Computed values

Ca$_2$NiN$_2$ (No. 139)
functional: DFT (LDA)
remark: doubtful: it includes the strain energy of another functional's geometry
E$_{form}$: -0.92 eV/atom

Ti$_2$PtSi$_2$ (No. 71)
functional: TM
E$_{form}$: -0.93 eV/atom

Zr2CB (P4mm)
functional: DFT (PBEsol)
E$_{form}$: -0.66 eV/atom

CsSnO$_6$I (No. 149)
functional: DFT (r2SCAN)
E$_{form}$: -1.18 eV/atom